| formula | symmetry | theory | result |
|---|---|---|---|
| SnTa₂O₅Cl₂ | I4/mmm, #139 | r²SCAN+rVV10 | net magnetic moment 0.0 μB/atom |
| Na2Tl5 | P4/mbm | r2SCAN meta-GGA | density 8.84 g/cm³; energy above competing phases 63 meV/atom; cohesive energy 1.84 eV/atom; states at Fermi level 0.54 per eV per atom |